compound  symmetry  case  functional  remark  work function [eV]
MgAgBi intermetallic  F-43m  (110) slab, film thickness 11.7 Å  PBEsol  -  4.12
lanthanum gold germanide La2AuGe  Fm-3m  (110) slab, film thickness 5.3 Å  r2SCAN+SOC  -  2.85
titanium tantalum nitride Ti4TaN4  I4/m  (100) slab, film thickness 6.6 Å  HISS  -  2.76
Mg4Co intermetallic  C2/c  (001) slab, film thickness 3.9 Å  PBEsol  -  3.49
LaAgPb  -  (11-20) film, about 7 Å thick, with Au for the outermost Ag  TM  -  3.73
MnAu2Ga intermetallic  Fm-3m  (110) slab, film thickness 4.5 Å  PBEsol  -  4.68
Mn2AsSb  P-6m2  (11-20) surface, 3.7 Å film  r²SCAN  -  4.68
Rh4InSn6 intermetallic  I-42m  (100) slab, film thickness 10.3 Å  vdW-DF2  -  4.71
manganese aluminum silicide MnAlSi  Pnma  (010) slab, film thickness 4.5 Å  HSE06  doubtful  4.26
AgCu5 intermetallic  Amm2  (010) slab, film thickness 5.3 Å  PBEsol  -  4.54
WMoCr intermetallic  P4/nmm  (100) slab, film thickness 7.6 Å  mBEEF  -  3.96
RhPt5 intermetallic  -  thin (100)-oriented layer, roughly 10 angstroms thick  TM  -  5.60